At the r2SCAN+rVV10 level, monoclinic C6O10N10F2 [P21/c, #14] shows a density of 2.02 g/cm³, an energy above competing phases of 909 meV/atom and a cohesive energy of 4.48 eV/atom. At the DFT (r2SCAN) level, orthorhombic ThNi5Si3 [Cmcm, #63] shows a volume of 13.7 Å³ per atom. According to DFT (r2SCAN), the (114) surface of RuCu2Zn5 [I4/mmm] has a work function of 4.73 eV. At the DFT (r2SCAN) level, YMg8Cu4 [I4/mmm] shows a net moment of 0.00 μB per atom. According to the study of a defect (r2SCAN, against HSE06's band edges, with one trapped carrier's self-interaction removed), the point defect Ga_Si in sillenite bismuth silicon oxide has a defect's formation energy in mid-gap, under the growth that favours it of -0.17 eV. According to DFT (r2SCAN), orthorhombic Mg16Pt48B8O [Imm2, #44] (treated as non-magnetic) has an energy of formation of -0.61 eV per atom. According to r2SCAN+rVV10, orthorhombic La5RhSb2 [Pnma, #62] has an energy of the cheapest swap of two unlike atoms of 1.13 eV. According to r2SCAN+rVV10, monoclinic K4Pt2C4H [Cm, #8] has an energy of formation of -0.07 eV per atom.